Calculations on Rb2CuSb (space group Cmcm) (temperature: 300, doping: 18) with scattering in proportion to the density of states in r2SCAN with spin-orbit coupling yield a Seebeck coefficient at 300 K and an electron concentration of 10¹⁸ cm⁻³ with a scattering rate proportional to the density of states of -351 μV K⁻¹ and a Seebeck coefficient α (p-type, carrier concentration 10¹⁸/cm³, 300 K, τ(E) ∝ 1/DOS(E)) of 589 μV K⁻¹.